With r²SCAN with HSE06 band edges, we obtain for a K_Si center in 4H-silicon carbide (space group No. 186) (at the 2a Wyckoff position with 4 C nearest neighbours, average distance 1.88 Å) (remark: the host's gap may be too narrow) a charge-state transition level (+/0) referenced to the VBM of 1.27 eV, a charge-state transition level (+/0) under the CBM of 1.87 eV, a charge-state transition level (0/-) referenced to the VBM of 1.81 eV, a charge-state transition level (0/-) under the CBM of 1.33 eV, a charge-state transition level (-/2-) referenced to the VBM of 2.27 eV and a charge-state transition level (-/2-) under the CBM of 0.87 eV. Calculations on a Si atom (in Cl5Si2; bonded to 2 Cl and Si, and to O of the surface) of reacted Si2Cl6 (split into Cl5Si2 (on O) and Cl (on Si)) on dried amorphous SiO₂ surface with strained, exposed Si and a free OH density of 1.4 nm⁻² (coverage 0.69 × 10¹⁴ cm⁻²) with r²SCAN+rVV10 (remark: one small patch, and a learned potential made the glass; the surface is metastable, as it has a lower form; other products may be lower) yield a minimum Si–Cl bond length of 2.04 angstrom, a longest Si–Cl bond length of 2.05 angstrom, a bond length d(Si-Si) of 2.36 angstrom, an adsorbate–surface Si–O bond length of 1.61 angstrom and a height along the surface normal, measured from the adsorbate-free slab's topmost heavy atom of 0.5 angstrom. Calculations on BaZnGe (space group P63/mmc) (r2SCAN structure) with r²SCAN + Boltzmann transport with a constant mean free path (remark: not checked against measurements) yield a transverse ordinary magnetoresistance Δρ/ρ_0 (three-axis mean, B × mean free path = 100 T·nm) of 1.6 %, a transverse ordinary magnetoresistance Δρ/ρ_0 (three-axis mean, B × mean free path = 1000 T·nm) of 69 %, an ordinary (orbital) longitudinal magnetoresistance averaged over three axes at a field–mean-free-path product of 100 T nm of 0.14 % and an ordinary (orbital) longitudinal magnetoresistance averaged over three axes at a field–mean-free-path product of 1000 T nm of 3.7 %. Calculations on an O atom (bonded to 3 In and 1 Ga at 1.86 to 2.25 Å) in amorphous In-Ga oxide (In:Ga = 3:1) (defect-free, quenched sample 4) with LAK on r²SCAN geometries (remark: such values missed their lab check; a learned potential made the glass) yield a NQCC C_Q for ¹⁷O of 2.74 MHz. With r²SCAN+rVV10, we obtain for vacancy-compensated Mg-doped Pca2₁ HfO₂, Mg on 3.12% of cation sites and vacancies on 1.56% of O sites ((001) film, in-plane biaxial strain +3%, a single quasi-random Hf₃₁MgO₆₃ configuration) (remark: not checked against measurements) an a-axis lattice constant of 5.379 angstrom, a b-axis lattice constant of 5.166 angstrom and a c-axis lattice parameter of 4.978 angstrom. Calculations on the aqueous cleavage of the Si-O bond of Si(OH)-O at a corner of the prism Si6O9, on the edge between its two triangles, whose other corners bear H (a cluster model of SiO2) by HF (3 additional explicit water molecules, 1 M etchant, associative mechanism) with ωB97M-V/SMD//B3LYP-D4 (remark: this method missed its lab check) yield an electronic energy of the post-reactive complex measured from the reactants at infinite separation of -45.9 kJ/mol. Calculations on Sc-doped wurtzite GaN with Sc on 8.33% of cation sites ((0001) film, in-plane biaxial strain -1%, a single quasi-random Ga₄₄Sc₄N₄₈ configuration) with PBEsol (remark: not checked against measurements) yield an a-axis lattice constant of 3.178 angstrom and a c-axis lattice parameter of 5.229 angstrom. With B2GP-PLYP-D3(BJ)//ωB97X-D3(BJ), we obtain for the dipolar dissociation (DD) channel e⁻ + RhH(CO)₂ → H⁻ + [Rh(CO)₂]⁺ + e⁻ (gas phase) (remark: not checked against measurements; a ground state's spin is unsure) a thermochemical threshold E_th(0 K) of 10.30 eV. Calculations on NH3 adsorbed on Ru(0001) with detailed balance with unit sticking on r²SCAN+rVV10//rev-vdW-DF2 (remark: the same calculation in rev-vdW-DF2 missed its lab check on binding energies) yield a log10 k_des(200 °C) in s⁻¹ of 2.4, a log10 k_des(300 °C) in s⁻¹ of 4.6 and a log10 k_des(400 °C) in s⁻¹ of 6.1. Calculations on an F atom (in F5W; bonded to W; F-W 1.84 Å) of the adsorbed product of the step O-H* + WF6 → O-WF5* + HF on hydroxylated m-HfO₂(-111) slab with 2.3 singly coordinated and 2.3 bridge-bonded OH groups per nm² of surface (coverage 0.76 × 10¹⁴ cm⁻²) with HSE06 ΔSCF on r²SCAN+rVV10 geometries (remark: its lab check passed, but had no case like this; the product may have lower forms) yield a binding energy E_b of the fluorine 1s level with respect to the vacuum level of the surface without adsorbates (calibrated to one measured line) of 690.23 eV. Calculations on near-interfacial V_O in an amorphous HfO₂/InGa₃Zn₂O₈ bilayer, both layers amorphous (2.5 Å from interface 1 in a-InGa₃Zn₂O₈, coordinated by 2 Ga and 1 In) with r2SCAN (remark: one site in one model; one charge is only metastable; the glass itself may hold the carrier; includes a wider rearrangement of the stack; not converged with the cell's size; a lower structure may be missing; the same calculation in HSE06 missed its lab check) yield a +2/+1 CTL referenced to the VBM of amorphous InGa₃Zn₂O₈ of 2.27 eV. Calculations on Ge(OMe)4 adsorbed on bare Cu(111) (coverage 1.14 per nm², intact) with r²SCAN+rVV10 (remark: at best metastable, as a reacted form is lower in r2SCAN+rVV10) yield a net Bader charge of the adsorbate of -0.82 e and an adsorbate-induced work function change of -0.65 eV. Calculations on a single Co adatom on a 1-ML pseudomorphic W overlayer on Ta(110) with RPBE (remark: the same calculation in r2SCAN+rVV10 missed its lab check on metal adatoms; the added element's arrangement is assumed) yield an E_ads (vs. isolated atom, negative = bound) of -4.074 eV. With HSE06 on r²SCAN geometries, we obtain for an H atom (of a hydroxyl; nearest O at 0.974 and 2.27 Å; its O has Zn at 2.05 Å (which has 4 O), In at 2.15 Å (4 O), Zn at 2.24 Å (5 O)) at interstitial H (charge -1; as a hydroxyl; nearest metals Zn at 2.4 Å, Zn at 2.5 Å, In at 2.5 Å, Zn at 2.5 Å and In at 2.9 Å) in amorphous In-Ga-Zn oxide (In:Ga:Zn = 5:1:6) (remark: such values missed their lab check, which had only other elements; a learned potential made the glass; metals trap two of the electrons, and in HSE06 such forms are almost never as stable as charge +1; includes a lasting rearrangement of the glass) a ²H C_Q of 0.273 MHz and an asymmetry parameter η of the electric field gradient tensor of 0.04. With transition-state theory on r²SCAN+rVV10, we obtain for the reaction C5H13O2Si* + H* → C3H8 + C2H6O2Si* at a full inhibitor layer of trimethoxy(propyl)silane (bound by Si(nPr)(OMe)3 + H* → SiC5H13O2* + CH4O; 2.0 per nm²) on a-TiO₂ slab with 4.1 surface OH per nm² (1.46 nm² supercell) (remark: this method missed its lab check on layers' densities and losses; a higher saddle may lie on the way; one patch of a glass that a learned potential made; other bonds change too) a forward activation energy from the Arrhenius equation at 250 °C of 1.80 eV, a log10(A/s⁻¹) for the forward reaction at 250 °C of 13.4, a log10 of the forward rate constant in s⁻¹ at 250 °C of -4.0 and a log k_b (base 10, backward reaction, s⁻¹) at 250 °C of -6.6. Calculations on CH₂NH₂* → CHNH₂* + H* on the Si-terminated tetragonal WSi₂(112) surface with harmonic transition-state theory on optB88-vdW//rev-vdW-DF2 (remark: the same calculation in rev-vdW-DF2 missed its lab check on barriers; the surface itself rearranges; the barrier may be too low, as DFT didn't follow the whole path) yield a log10 of the reverse reaction rate per site in s⁻¹ at unit coverages and 300 °C of 4.9.